Simulation summary

- ferroelectric orthorhombic hafnium oxide, H at an interstitial site (H$_\text{i}$), total magnetization (μB): 1 for q = 0, 0 for q = -1, metastable minimum for q = 0: HSE06 hybrid DFT (remark: one charge is never the lowest (negative U); such energies were too low in their lab check) vertical emission energy if radiative (electron capture at charge 0) 1.01 eV, vertical photoionization energy (electron release from charge -1) 5.33 eV, vertical emission energy if radiative (hole capture at charge -1) 0.75 eV, vertical photoionization energy (hole release from charge 0) 5.08 eV
- 4H-SiC [P63mc], S on Si's site, on the quasi-cubic site of Si, net spin 1 μB at charge +1 and 0 μB at charge 0: r2SCAN meta-GGA (remark: the same atoms are lower as another defect; such energies were too low in their lab check) vertical emission energy if radiative (electron capture at charge +1) 0.39 eV, vertical photoionization energy (electron release from charge 0) 1.16 eV, vertical emission energy if radiative (hole capture at charge 0) 1.44 eV, vertical photoionization energy (hole release from charge +1) 2.22 eV